DFT (r2SCAN) run on low-density amorphous structure of InGaZnO4 at 5.24 grams per cubic centimetre, Zn atom (bonded to 4 O and 1 H; to 4 O without the defect; 1.81 Å from the defect) at interstitial H (charge -1; as H on metal; nearest metals Zn at 1.7 Å, Zn at 1.8 Å, In at 3.1 Å, In at 3.4 Å and Zn at 3.7 Å) (remark: not checked against measurements; a learned potential made the glass; the structure isn't a minimum in HSE06; usually not the lowest form at this charge; includes a lasting rearrangement of the glass; without the cell's charged background, about 0.2 eV higher per unit of positive charge; with the core hole its sign may differ) finished: Zn 1s binding energy shift in the initial-state approximation, relative to the Zn mean in the pristine film = 0.40 eV, Zn 1s BE shift (initial state only, same atom, defective minus pristine) = -0.25 eV